| crystal | space group | case | functional | result |
|---|---|---|---|---|
| Ga$_{2}$Al$_{2}$SbAs$_{3}$ | Amm2, #38 | - | PBEsol | minimum optical phonon frequency ω$_{min}$ at the Γ point (imaginary modes negative) 49.42 cm-1 |
| InGa$_{3}$Se$_{3}$S | P3m1, #156 | - | PBE+D3(BJ) | minimum optical phonon frequency ω$_{min}$ at the Γ point (imaginary modes negative) 21.89 cm-1 |
| BScN$_{2}$ | P-4m2, #115 | - | PET-OMAD-S (machine-learned potential) | minimum optical phonon frequency ω$_{min}$ at the Γ point (imaginary modes negative) 186.3 cm-1 |
| Mg$_{2}$SSe | R3m, #160 | - | LDA | minimum optical phonon frequency ω$_{min}$ at the Γ point (imaginary modes negative) 63.95 cm-1 |
| Hf$_{4}$ZrC$_{4}$O | R3m, #160 | - | MACE-MPA-0 (machine-learned potential) | minimum optical phonon frequency ω$_{min}$ at the Γ point (imaginary modes negative) 69.00 cm-1 |
| demicheleite-(Cl) (BiSCl) | - | - | PBE+D3(BJ) | minimum optical phonon frequency ω$_{min}$ at the Γ point (imaginary modes negative) 27.40 cm-1; one-third of the trace of the high-frequency dielectric tensor 7.604; static refractive index n(0) averaged over directions 2.758 |
| InBP2 | P-4m2 | - | RPBE+D3 | minimum optical phonon frequency ω$_{min}$ at the Γ point (imaginary modes negative) 114.3 cm-1 |
| Zn$_{2}$SeTe | R3m, #160 | - | PET-OMat-S (machine-learned potential) | minimum optical phonon frequency ω$_{min}$ at the Γ point (imaginary modes negative) 43.73 cm-1 |
| MoSe2 | - | sheet | RPBE | minimum optical phonon frequency ω$_{min}$ at the Γ point (imaginary modes negative) 153.1 cm-1 |
| β-CuCl | - | +0.8% uniaxial strain parallel to [1-100] | revPBE | minimum optical phonon frequency ω$_{min}$ at the Γ point (imaginary modes negative) 31.72 cm-1 |
| MgHgZnTe$_{3}$ | P3m1, #156 | (0001)-plane biaxial strain: -3% | PBE | minimum optical phonon frequency ω$_{min}$ at the Γ point (imaginary modes negative) 22.61 cm-1 |
| PbTiO3 | Amm2 | - | PBE | minimum optical phonon frequency ω$_{min}$ at the Γ point (imaginary modes negative) 61.37 cm-1 |
| NbSnSi4Ge6 | C222 | - | SevenNet-l3i5 (machine-learned potential) | minimum optical phonon frequency ω$_{min}$ at the Γ point (imaginary modes negative) 41.18 cm-1 |
| Zn$_{2}$SSe | P3m1, #156 | - | PBE | minimum optical phonon frequency ω$_{min}$ at the Γ point (imaginary modes negative) 60.82 cm-1 |
| Al2B2N3Sb | P3m1 | - | PET-OMat-S (machine-learned potential) | minimum optical phonon frequency ω$_{min}$ at the Γ point (imaginary modes negative) 38.16 cm-1 |
| IrCo$_{2}$NiAl$_{4}$ | Pmm2, #25 | - | SevenNet-l3i5 (machine-learned potential) | minimum optical phonon frequency ω$_{min}$ at the Γ point (imaginary modes negative) 75.90 cm-1 |
| BiNaF2Br2 | No. 99 | biaxially strained by -1% in the (001) plane | PBE | minimum optical phonon frequency ω$_{min}$ at the Γ point (imaginary modes negative) -32.31 cm-1 |
| YPbPS | P4/mmm, #123 | - | PBE | minimum optical phonon frequency ω$_{min}$ at the Γ point (imaginary modes negative) 60.44 cm-1 |
| Zr$_{3}$Te$_{2}$S | R32, #155 | (0001)-plane biaxial strain: +0.8% | BLYP | minimum optical phonon frequency ω$_{min}$ at the Γ point (imaginary modes negative) 101.7 cm-1 |
| Zr2CN | P4/mmm | +0.75% uniaxial strain along [100] | PET-MAD-S 1.6 (machine-learned potential) | minimum optical phonon frequency ω$_{min}$ at the Γ point (imaginary modes negative) 187.7 cm-1 |
| MgZn$_{3}$Se$_{4}$ | Cm, #8 | - | MACE-MPA-0 (machine-learned potential) | minimum optical phonon frequency ω$_{min}$ at the Γ point (imaginary modes negative) 50.81 cm-1 |
| Bi$_{2}$FeScO$_{6}$ | P4/mmm, #123 | - | PBEsol | minimum optical phonon frequency ω$_{min}$ at the Γ point (imaginary modes negative) -200.7 cm-1 |
| B11 ZrAg | P4/nmm | - | PBE | minimum optical phonon frequency ω$_{min}$ at the Γ point (imaginary modes negative) 120.7 cm-1 |
| In$_{2}$CN | R-3m, #166 | - | PBE | minimum optical phonon frequency ω$_{min}$ at the Γ point (imaginary modes negative) 108.2 cm-1 |
| zinc-blende InP | F-43m | +3% biaxial strain in the (001) plane | RPBE | minimum optical phonon frequency ω$_{min}$ at the Γ point (imaginary modes negative) 260.7 cm-1 |
| IrSi | P213 | -0.5% uniaxial strain along [001] | PBEsol | minimum optical phonon frequency ω$_{min}$ at the Γ point (imaginary modes negative) 115.5 cm-1 |
| Ca$_{2}$Zr$_{2}$SSe$_{5}$ | Amm2, #38 | - | SevenNet-l3i5 (machine-learned potential) | minimum optical phonon frequency ω$_{min}$ at the Γ point (imaginary modes negative) -95.77 cm-1 |
| In$_{3}$AsSb$_{2}$ | Imm2, #44 | under uniaxial strain of +1.5% in the [100] direction, other dimensions fixed | MACE-MPA-0 (machine-learned potential) | minimum optical phonon frequency ω$_{min}$ at the Γ point (imaginary modes negative) 47.12 cm-1 |
| Cd2SSe | P3m1 | - | PBE+D3(BJ) | minimum optical phonon frequency ω$_{min}$ at the Γ point (imaginary modes negative) 19.69 cm-1 |
| Al$_{3}$GaO$_{6}$ | Cm, #8 | (010)-plane biaxial strain: -4.5% | PBEsol | minimum optical phonon frequency ω$_{min}$ at the Γ point (imaginary modes negative) 154.3 cm-1 |
| fluorite-type CoSi$_{2}$ | Fm-3m, #225 | - | vdW-DF-cx | minimum optical phonon frequency ω$_{min}$ at the Γ point (imaginary modes negative) 342.7 cm-1 |
| RbScCuN$_{2}$ | P-4m2, #115 | - | MACE-MPA-0 (machine-learned potential) | minimum optical phonon frequency ω$_{min}$ at the Γ point (imaginary modes negative) 56.18 cm-1 |